{"formula": "BaInF5", "sg": "P21/c", "xc": "r2SCAN shifted to the HSE06 gap", "n(589 nm, E ⊥ ab)": 1.50, "refractive index along the b axis at 589 nm": 1.50, "n_a(589 nm)": 1.52}